Computed values

Task: estimate the PET-OMAD-S (machine-learned potential) result for Pb2GeTeSe2 in C2/m, No. 12.
Answer: formation energy referenced to the Immm phases of Pb2GeTe3 and Pb2GeSe3 -1.017 meV atom⁻¹